HSE06 gives F5 Hg1 K1 Rb2 in Immm, No. 71 a calculated E_gap of 4.1 eV. r2SCAN predicts that Pt8In2Bi in P4/mmm has a C11 of 240 GPa, a C12 of 161 GPa, a C13 of 159 GPa, a C33 of 246 GPa, a C44 of 67.3 GPa and a C66 of 85.7 GPa. r2SCAN gives Co1 Sc1 Sn1 in Pnma, No. 62 a magnitude of the Co spin magnetic moment with spin-orbit coupling of 1.37 μB. r²SCAN+U gives BaLaNiO4 in I4mm a real part of the dielectric function at 633 nm of 2.5 and an ε2 at 633 nm of 2.5.